Simulation summary

NaMnIn2Cl5 in Cmc21
functional: r2SCAN+U+rVV10
mean local plus induced spin moment per Mn atom: 5 μB